First-principles data

At the r2SCAN meta-GGA level, RbNa2PbF8 (space group P2/m) shows a density of states effective mass for electrons of 14 m_0, a conduction-band effective DOS at 300 K of 1.4e+21 per cm³, a ΔE to next CB (same spin) of 1.65 eV, a hole DOS mass m_dh of 21 m_0, a valence band effective density of states N_v at 300 K of 2.4e+21 per cm³ and a VB1–VB2 splitting in the spin channel of the VBM of 0.14 eV.
At the r2SCAN meta-GGA level, monoclinic Rb₃PaO₄ (space group #13) shows a density of states effective mass for electrons of 11 m_0, a conduction-band effective DOS at 300 K of 9.6e+20 per cm³, an energy separation to the next conduction band of 0.01 eV, an effective mass (holes) of 3.2 m_0, a hole DOS mass m_dh of 4.7 m_0 and a valence band effective density of states N_v at 300 K of 2.5e+20 per cm³.
At the r²SCAN+rVV10 level, orthorhombic Rb₅NbS₄F₂ (space group #38) shows a density of states effective mass for electrons of 2.8 m_0, a conduction-band effective DOS at 300 K of 1.2e+20 per cm³, an energy separation to the next conduction band of 0.00 eV, an effective mass (holes) of 6.8 m_0, a hole DOS mass m_dh of 8.4 m_0 and a valence band effective density of states N_v at 300 K of 6.1e+20 per cm³.
At the r2SCAN meta-GGA level, monoclinic ZrTi₂O₆ (space group #8) shows a density of states effective mass for electrons of 3.5 m_0, a conduction-band effective DOS at 300 K of 1.7e+20 per cm³, an energy separation to the next conduction band of 0.44 eV, an effective mass (holes) of 3.9 m_0, a hole DOS mass m_dh of 5.5 m_0 and a valence band effective density of states N_v at 300 K of 3.3e+20 per cm³.
At the r²SCAN+rVV10 level, tetragonal Sr₅As₃F (space group #140) shows a density of states effective mass for electrons of 0.25 m_0, a conduction-band effective DOS at 300 K of 3.2e+18 per cm³, an energy separation to the next conduction band of 0.38 eV, an effective mass (holes) of 0.63 m_0, a hole DOS mass m_dh of 1.2 m_0 and a valence band effective density of states N_v at 300 K of 3.2e+19 per cm³.
According to r2SCAN meta-GGA, monoclinic Na₃HO (space group #11) has a density of states effective mass for electrons of 1.0 m_0, a conduction-band effective DOS at 300 K of 2.6e+19 per cm³, an energy separation to the next conduction band of 1.21 eV, an effective mass (holes) of 2.3 m_0, a hole DOS mass m_dh of 11 m_0 and a valence band effective density of states N_v at 300 K of 8.8e+20 per cm³.
According to r2SCAN meta-GGA, Na4Ag3PbF12 (space group Im-3) has a density of states effective mass for electrons of 31 m_0, a conduction-band effective DOS at 300 K of 4.3e+21 per cm³, a ΔE to next CB (same spin) of 0.00 eV, an energy distance to the bottom of the conduction band of opposite spin of 3.46 eV, a hole DOS mass m_dh of 31 m_0 and a valence band effective density of states N_v at 300 K of 4.2e+21 per cm³.
According to r²SCAN+U, BaFe2(SeO3)4 (space group P2/c) has a density of states effective mass for electrons of 12 m_0, a conduction-band effective DOS at 300 K of 1e+21 per cm³, a ΔE to next CB (same spin) of 0.00 eV, an effective mass (holes) of 6.4 m_0, a hole DOS mass m_dh of 9.0 m_0 and a valence band effective density of states N_v at 300 K of 6.8e+20 per cm³.
According to r2SCAN meta-GGA, cubic Rb₃ErF₆ (space group #225) has a density of states effective mass for electrons of 0.53 m_0, a conduction-band effective DOS at 300 K of 9.8e+18 per cm³, an energy separation to the next conduction band of 2.55 eV, an effective mass (holes) of 2.0 m_0, a hole DOS mass m_dh of 32 m_0 and a valence band effective density of states N_v at 300 K of 4.5e+21 per cm³.
According to r2SCAN meta-GGA, monoclinic Cs₃PrAc₂O₆ (space group #12) has a density of states effective mass for electrons of 1.2 m_0, a conduction-band effective DOS at 300 K of 3.2e+19 per cm³, an energy separation to the next conduction band of 0.80 eV, an effective mass (holes) of 1.7 m_0, a hole DOS mass m_dh of 5.1 m_0 and a valence band effective density of states N_v at 300 K of 2.9e+20 per cm³.
At the r²SCAN+U level, monoclinic SrMnO₃ (space group #12) shows a density of states effective mass for electrons of 3.1 m_0, a conduction-band effective DOS at 300 K of 1.4e+20 per cm³, a ΔE to next CB (same spin) of 0.05 eV, an effective mass (holes) of 3.5 m_0, a hole DOS mass m_dh of 5.2 m_0 and a valence band effective density of states N_v at 300 K of 2.9e+20 per cm³.
According to r2SCAN meta-GGA, cubic Rb₂PbNpO₆ (space group #225) has a density of states effective mass for electrons of 4.5 m_0, a conduction-band effective DOS at 300 K of 2.4e+20 per cm³, a ΔE to next CB (same spin) of 0.13 eV, a hole DOS mass m_dh of 36 m_0, a valence band effective density of states N_v at 300 K of 5.5e+21 per cm³ and a VB1–VB2 splitting in the spin channel of the VBM of 0.32 eV.